First-principles data

Compound & Space group & System & Method & Remark & Result \\
\hline
Si$_2$N$_2$O layer on the (001) surface of silicon & - & O atom (bonded to 2 Si at 1.59 to 1.60 Å with an angle of 120°; 3.8 Å from the defect's centre; 4.0 Å into the amorphous Si2N2O from the interface) at an N vacancy (charge +1; 0.7 Å into the amorphous Si2N2O from the interface) in a stack & HSE06 ΔSCF & atoms' shifts narrowly missed their lab check; one small model of the interface; atoms move off their sites & ΔBE(O 1s) vs. the interior mean of defect-free amorphous Si$_2$N$_2$O 0.77 eV \\
O-deficient site (V_O) with added N close to the a-Al$_2$O$_3$/a-InGa$_3$Zn$_2$O$_8$ interface & - & 5.2 angstroms inside the Al$_2$O$_3$ (amorphous) from interface 1 & HSE06 & one site in one model & net atomic charge on the N atom from IAO population analysis, charge state +3 -0.13 e; highest Hirshfeld atomic spin density, on N, q = +3 0.99 μ_B \\
gaseous Cu(acac)(py) & - & name: (acetylacetonato)(pyridine)copper & binary-encounter-Bethe (BEB) theory on Hartree-Fock orbitals with an ωB97M-V threshold & not checked against measurements; its ionization threshold is unsure & total electron-impact ionization cross section at 8 eV 0.117 Å²; total electron-impact ionization cross section at 10 eV 0.682 Å²; total electron-impact ionization cross section at 12 eV 1.61 Å²; total electron-impact ionization cross section at 15 eV 3.62 Å²; total electron-impact ionization cross section at 20 eV 8.64 Å²; total electron-impact ionization cross section at 30 eV 17.1 Å² \\
MoS$_2$ in the monolayer limit & - & one impact of a neutral 25 eV Xe atom, incidence 0° from the normal, target 0.1 Å from the outermost Mo, straight path 1.77 Å and 1.80 Å from two S atoms at the top, T$_{slab}$ = 0 K, depth counted down from the host's highest atom, negative above & r²SCAN molecular dynamics & one trajectory, not a mean & potential energy change ΔV at 1.3 fs along the trajectory -0.03 eV; potential energy change ΔV at 11.6 fs along the trajectory 0.08 eV; potential energy change ΔV at 22.4 fs along the trajectory 0.90 eV; potential energy change ΔV at 33.5 fs along the trajectory 4.16 eV; potential energy change ΔV at 46.4 fs along the trajectory 10.92 eV; potential energy change ΔV at 69.2 fs along the trajectory 17.16 eV \\
hcp-Ru STGB (20$\bar{2}$1)[1$\bar{2}$10] with Cr solute & - & Ru-site substitution at the site of greatest compression, GB area per solute 0.72 nm² & r2SCAN & this method missed its lab check & energy of the segregated solute minus that of the solute on a substitutional site in bulk Ru -0.04 eV \\
HBr adsorbed on Ge(100)-(2×1) with one SH and one H per dimer, all SH on the same side of the row & - & molecular adsorption, coverage 0.78 nm⁻² & r²SCAN+rVV10 & - & surface preparation energy (distortion to the adsorption geometry) 0.06 eV; ΔE$_{def}$ of the adsorbate 0.06 eV; interaction energy between the deformed adsorbate and the deformed surface -0.47 eV; nonlocal dispersion contribution to the adsorption energy -0.12 eV; ΔZPVE upon adsorption 0.03 eV; highest harmonic wavenumber of the adsorbate 1829 1/cm \\
Ga vacancy near the Al$_2$O$_3$/In$_{0.5}$Ga$_{0.5}$As(110) interface & - & IF 1, upper (110) In$_{0.5}$Ga$_{0.5}$As face against Al$_2$O$_3$, depth 1.0 Å in In$_{0.5}$Ga$_{0.5}$As, NN: 3 As, 1 O & HSE06 & one site in one model; one charge is only metastable; includes a wider rearrangement of the stack; the carrier is trapped on other atoms nearby; this method missed its lab check & (-2/-3) charge transition level above the VBM of In$_{0.5}$Ga$_{0.5}$As 0.75 eV; (-2/-3) charge transition level below the CBM of In$_{0.5}$Ga$_{0.5}$As -0.23 eV; ε(-2/-3) − E$_{VBM}$, a-Al$_2$O$_3$ 4.85 eV; E$_C$ − E$_t$ (-2/-3, a-Al$_2$O$_3$) 0.59 eV \\
S substituting for Al at the Σ5 (310)[001] symmetric tilt grain boundary in θ-CuAl2 & - & with 1.1 solute atoms per square nanometre & PBEsol & not checked against measurements; may include another fault beside the boundary & segregation energy at the most favourable site relative to the corresponding bulk CuAl$_2$ site, negative if bound -1.05 eV \\
a-InGaZnO (In:Ga:Zn = 5:1:6) & - & O atom (neighbours Zn at 1.92 Å (which has 4 O), Zn at 1.96 Å (4 O), Zn at 2.08 Å (3 O), In at 2.16 Å (6 O); 2.92 Å from the defect) at an O vacancy holding one H (charge -1; as H on metal; the missing O was bonded to 1 In, 1 Ga and 2 Zn; nearest metals Ga at 1.5 Å, Zn at 1.9 Å, In at 2.0 Å, Zn at 2.7 Å and Zn at 2.8 Å) & r2SCAN & not checked against measurements; a learned potential made the glass; it may ionize in a larger cell; metals trap two of the electrons, and in HSE06 such forms are almost never as stable as charge +1; without the cell's charged background, about 0.2 eV higher per unit of positive charge; with the core hole its sign may differ & O 1s binding energy shift in the initial-state approximation, relative to the O mean in the pristine film 0.34 eV; initial-state O 1s core-level binding energy shift relative to the same atom in the defect-free structure 0.63 eV \\
CHCHCHC* + O* -> CCHCHC* + OH* on Pt (111) & - & - & rev-vdW-DF2 & not checked against measurements & ΔE$_r$ (each adsorbed species calculated separately) -0.14 eV \\
HfF$_4$($\bar{1}$11) & - & reaction HfCl4* → Hf vacancy + HfCl4(g) at a top Hf atom (originally bonded to 6 F), 1.78 nm² surface cell & r²SCAN+rVV10 & not checked against measurements; a state may be metastable & desorption energy (E$_{des}$) of the etch product 1.89 eV \\
the reactant complex of the gas-phase abstraction RhH(PF3)4 + CH3 → Rh(PF3)4 + CH4 & - & doublet & ωB97M-V//ωB97X-D3(BJ) & not checked against measurements & relative enthalpy at 298 K (vs. separated reactants) -8.4 kJ/mol \\
amorphous In-Zn oxide (In:Zn = 1:3) & - & O atom (bonded to 4 Zn; 2.80 Å from the defect) at interstitial H (charge -1; as H on metal; nearest metals Zn at 1.7 Å, Zn at 1.8 Å, Zn at 2.4 Å, Zn at 3.0 Å and Zn at 3.3 Å) & r2SCAN & such values missed their lab check; a learned potential made the glass; it may ionize in a larger cell; usually not the lowest form at this charge & ¹⁷O quadrupole coupling constant (C_Q) -2.79 MHz; asymmetry parameter η of the electric field gradient tensor 0.87 \\
Gd in place of Hf at the 180° domain wall on (110) in polar orthorhombic (Pca21) Hf0.5Zr0.5O2 & - & with the tetragonal pattern reversed and the polar layers in register, cations ordered in planes that alternate along c, charge -1, defect at (0, 0, 0) of the non-polar parent's cell, one defect per 74 Å² of wall & r²SCAN+rVV10 & not checked against measurements; uncorrected for its images' field, which can attract the wall & defect–wall interaction energy, with attraction counted as positive 0.051 eV; abs(ΔE) between the two domains 0.000 eV \\
a C dangling bond (backed by three Si, a C adatom over a second-layer C) with added H near the interface of nitrided SiO2 on the polar faces of 4H-SiC & - & 0.4 Å into the amorphous SiO2 from interface 1, the Si face, (0001), of 4H-SiC against nitrided SiO2 & r2SCAN & one site in one model; a lower structure may be missing; the defect moves or rebonds away from this site; the same calculation in HSE06 missed its lab check & binding energy with respect to atomic H (positive = exothermic binding), q = +1 → +1 2.14 eV \\
β phase of the clean GaAs(001)-c(4×4) surface & - & reaction NH2N(CH3)2(g) → NH2* + N(CH3)2* (dissociative adsorption) at the two atoms of one dimer (bare As and bare As), dimer at the centre of its block, simulation cell of 1.28 nm² & HSE06-D3(BJ)//r²SCAN+rVV10 & not checked against measurements; other bonds change too & ΔE$_{rxn}$ from the separated reactants to the product -0.10 eV \\
Si nitride Si-N bond cleavage by H$_2$F$_3$⁻ (Si(NH$_2$)(OH)$_2$-N(SiH$_3$)$_2$ cluster, aqueous phase) & - & 3 additional explicit water molecules, 1 M etchant, associative mechanism & LC-ωPBE-D3(BJ)/SMD//B3LYP-D4 & this method missed its lab check; in ωB97M-V/SMD it lies below a neighboring minimum, so is no barrier from that side & G$_{rel}$ of the 4th TS (Si–N bond-breaking step, 25 °C, separated reactants as reference) -31.0 kJ/mol \\
Si–O bond cleavage in SiF$_3$-OAl(OH)$_2$(H$_2$O) (aluminum silicate cluster model) by H$_3$PO$_4$ in aqueous solution & - & 3 additional explicit water molecules, 1 M etchant, associative mechanism & ωB97M-V/C-PCM//B3LYP-D4 & this method missed its lab check; the metal has fewer neighbors than in many solids, so may react far more easily than its film; the metal may hold too few waters; forms with a further bridge, which can be much lower, were left out & free energy of activation ΔG$_{act}$ (25 °C, max. rise from reactants or any prior minimum) 47.3 kJ/mol; log₁₀(k$_{TST}$/s⁻¹) per bond (25 °C, [etchant] = 1 M) 4.5 \\
SiO$_2$(101) (α-cristobalite, 4.9 single silanols/nm²) & - & reaction In-O-H* + ZnEt2 → In-O-ZnEt* + C2H6 (next cycle's ligand exchange; following O-H* + InMe3 → O-InMe2* + CH4 and then O-InMe2* + H2O → O-InMe(OH)* + CH4 and then O-InMe(OH)* + H2O → O-In(OH)2* + CH4; the grafted In is bonded to one O and one OH of the surface), 1.63 nm² supercell & rev-vdW-DF2//r²SCAN+rVV10 & not checked against measurements; other bonds change too; the starting surface has a lower form & reaction energy from separated reactants to separated products -1.28 eV; energy of reaction with all products still adsorbed, relative to the isolated reactants -1.46 eV; volatile by-product desorption energy 0.18 eV \\
interfacial Si in the Ir(111)/Si$_3$N$_4$(0001) coincidence interface (beta polymorph of Si$_3$N$_4$) & - & 1.60 nm² of interface per solute atom, surface cell ratio 25:3, relative rotation 30°, residual Si$_3$N$_4$ strain 3.2% / 3.2% & r2SCAN & not checked against measurements; an idealized interface, with no sites tried inside the Si3N4; the fracture surfaces are metastable; includes a transfer of charge that parted faces wouldn't have & solute segregation energy to the free Si$_3$N$_4$ fracture surface relative to a substitutional site in bulk Ir (negative if bound) 0.32 eV \\
amorphous indium gallium oxide with an atomic In:Ga ratio of 1:1 & - & O atom (bonded to 3 In at 2.03 to 2.12 Å), quenched structure 5, no defects & LAK on r²SCAN geometries & such values missed their lab check; a learned potential made the glass & ¹⁷O quadrupole coupling constant (C_Q) 5.18 MHz \\
the reaction Ni(acac)2(g) + SiH3Cl(g) → NiSi(s) + 2 Hacac(g) + HCl(g) & - & Hacac: acetylacetone (enol), acac: acetylacetonate & ωB97M-V with measured sublimation enthalpies and rev-vdW-DF2's formation energy of the solid & this method missed its lab check & reaction enthalpy ΔH at T = 298 K -1.03 eV \\
beta-Si$_3$N$_4$ & #176 & C interstitial (C$_{i}$), charge state -2, free-carrier scattering neglected, defect concentration 1 × 10²⁰ cm⁻³, T = 300 K, RTA & PBEsol (partly with r²SCAN force constants) + T-matrix and Boltzmann transport & the same calculation in r2SCAN missed its lab check on dopants that give free carriers; the defect's scattering is probably a little low; this method makes the pure crystal's conductivity far too high & frequency at which the cumulative κ$_L$ reaches 50% of its total 3.3 THz; phonon mean free path ℓ at which the normalised accumulated κ is 50% 230 nm \\
the gas-phase reaction ZrCl3(OiPr) → ZrCl3(OH) + propene & - & - & PBE0-D3(BJ) & not checked against measurements & single-step entropy of the transition state relative to the reactants at 298 K and 1 bar 8 J/(mol K) \\